MACE-MPA-0 (machine-learned potential) predicts that rhombohedral Zn5S3Se2 (R3m) (+3% isotropic strain within the (10-10) plane) has an energy difference ΔE with respect to the unstrained lattice of 13.55 meV atom⁻¹ and an average in-plane stress (tensile positive) of 3.255 GPa.
PET-OMat-S (machine-learned potential) gives hexagonal tantalum monophosphide (TaP) (P-6m2) (-0.75% isotropic strain within the (11-20) plane) an energy difference ΔE with respect to the unstrained lattice of 2.368 meV atom⁻¹ and an average in-plane stress (tensile positive) of -3.064 GPa.
PET-OMat-S (machine-learned potential) predicts that orthorhombic Pb2BiTaO6 (Amm2) (-2.25% isotropic strain within the (001) plane) has an energy difference ΔE with respect to the unstrained lattice of 6.174 meV atom⁻¹ and an average in-plane stress (tensile positive) of -2.529 GPa.
MACE-MPA-0 (machine-learned potential) predicts that trigonal Co3Ag2Cu (P3m1) (-0.8% isotropic strain within the (0001) plane) has an energy difference ΔE with respect to the unstrained lattice of 1.732 meV atom⁻¹ and an average in-plane stress (tensile positive) of -2.588 GPa.
GGA-PBE gives NbAl5 (P6322) (+1.6% uniaxial strain along [0001], other dimensions held) an energy difference ΔE with respect to the unstrained lattice of 2.198 meV atom⁻¹ and a uniaxial stress (+ tensile, − compressive) of 2.791 GPa.
PET-OMat-S (machine-learned potential) gives hexagonal molybdenum mononitride (MoN) (P6_3/mmc) (+3% (0001) biaxial strain, out-of-plane dimension fixed) an energy difference ΔE with respect to the unstrained lattice of 42.49 meV atom⁻¹ and an average in-plane stress (tensile positive) of 20.74 GPa.
GGA-PBEsol predicts that monoclinic Y2Sc3N5 (C2/m) (+3% (100) biaxial strain, out-of-plane dimension fixed) has an energy difference ΔE with respect to the unstrained lattice of 29.97 meV atom⁻¹ and an average in-plane stress (tensile positive) of 12.21 GPa.
PET-OMat-S (machine-learned potential) gives rhombohedral calcium carbodiimide (CaCN2) (R-3m) (uniaxial strain ε = -2.4% along [11-20]) an energy difference ΔE with respect to the unstrained lattice of 2.114 meV atom⁻¹ and a uniaxial stress (+ tensile, − compressive) of -1.898 GPa.
PET-OMAD-S (machine-learned potential) predicts that orthorhombic Si2GeSn (Pmm2) (uniaxial strain ε = +3% along [001]) has an energy difference ΔE with respect to the unstrained lattice of 4.152 meV atom⁻¹ and a uniaxial stress (+ tensile, − compressive) of 1.971 GPa.
GGA-PBE predicts that LaYO3 (P3m1) (-0.5% biaxial strain in the (10-10) plane) has an energy difference ΔE with respect to the unstrained lattice of 0.209 meV atom⁻¹ and an average in-plane stress (tensile positive) of -0.390 GPa.
MACE-MPA-0 (machine-learned potential) predicts that Pb3Se2Te (P-3m1) (-1.5% biaxial strain in the (0001) plane) has an energy difference ΔE with respect to the unstrained lattice of 2.622 meV atom⁻¹ and an average in-plane stress (tensile positive) of -0.883 GPa.
PET-OMat-S (machine-learned potential) predicts that hexagonal ScTaMn4 (P-6m2) (+2.4% isotropic strain within the (0001) plane) has an energy difference ΔE with respect to the unstrained lattice of 10.67 meV atom⁻¹ and an average in-plane stress (tensile positive) of 5.010 GPa.